With PET-OMat-S (machine-learned potential), we obtain for the (100) surface plane of WZr2Si2 [P4/mbm] (10.0 Å thick film) a γ_surf of 2.38 J m-2.

With r2SCAN+D3(BJ), we obtain for a neutral vacant I site (Va_I) in VZrI6 [P-31m] (24-atom supercell) (remark: not the ground state) a total spin moment m_s of the cell of 8 μ_B and a max. atomic spin moment m_s of 2.637 μ_B.

With r2SCAN meta-GGA, we obtain for AlGa4InAs2N4 [P1] a reciprocal of the direction-averaged inverse hole effective mass of 0.939 m_e and an InGa4AlN6–InGa4AlAs6 mixing energy (P3 endmembers as reference) of 141.4 meV/atom.

Calculations on a P-for-Se substitution (P_Se) (next to 2 Cu and 2 Rh) in RhCu2Se4 [P2/m] (substituted fraction x = 1/16) with GAM yield an electronic density of states near the Fermi level (within about 0.4 eV) of 0.481 states/eV per atom.

Calculations on a neutral native Te interstitial (Te_i) in Pt5S4Se3Te3 [P3m1] (45-atom supercell) with r2SCAN+D3(BJ) yield an electronic density of states near the Fermi level (within about 0.4 eV) of 0.262 states/eV per atom.

Calculations on a Ge-for-In substitution (Ge_In) (site 2 of 3) in In3ZnAsSe4 [P1] (substituted fraction x = 1/12) with r2SCAN+D3(BJ)-ATM (remark: doubtful: the moment doesn't fit the electron count, so bands are partly filled on this k-mesh) yield a total spin moment m_s of the cell of 0.889 μ_B and a max. atomic spin moment m_s of 0.143 μ_B.

With HSE06 hybrid DFT, we obtain for a neutral vacant Na site (Va_Na) (site 2 of 2) in YLaNa2Se4 [P2/m] (32-atom supercell) a calculated largest gap near E_F of 2.774 eV and a calculated ε(lowest unoccupied) − ε(highest occupied) of 0.000 eV.

Calculations on the (11-20) surface plane of PdBaSbO6 [P312] (10.5 Å thick film) with DFT (PBEsol) yield an electronic density of states near the Fermi level (within about 0.2 eV) of 0.890 states/eV per atom.

Calculations on a Hg-for-Zn substitution (Hg_Zn) in wurtzite-stannite ZnAg2GeS4 (substituted fraction x = 1/4) with r2SCAN+SOC (remark: doubtful: it includes the strain energy of another functional's geometry) yield a substitution energy of 1.41 eV.

Calculations on TaW7 [P-4m2] with HSE12 yield an electronic density of states near the Fermi level (within about 0.4 eV) of 0.381 states/eV per atom.

Calculations on the (10-10) surface plane of In3IrCa3Ge2 [P-62m] (6.3 Å thick film) with HSE06 hybrid DFT (remark: doubtful: it includes the strain energy of another functional's geometry) yield a γ_surf of 0.99 J m-2.

With r2SCAN meta-GGA, we obtain for the (10-10) surface plane of rhombohedral Ni3Se2 [R32] (5.1 Å thick film) a work function of 4.91 eV.